First-principles data

Within r²SCAN, alpha-cristobalite SiO2 (P41212) is found to have a magnetic moment of 0.00 μB/atom.

Gd3In5O12 (Ia-3d) was studied in BEEF-vdW (remark: the magnetic order is undecided), where its magnetic moment equals 1.05 μB/atom.